Simulation summary

Within r2SCAN meta-GGA, Si: silicon with 2 C and 1 F added, structure cf98ac is found to have a net change in energy since the start of -0.47 eV.